First-principles data

[r2SCAN+rVV10] InEuAs (P4/nmm): magnetization M = 0.00 μB per atom
[DFT-r2SCAN] Zr2Fe7 (C2/m): magnetization M = 1.73 μB per atom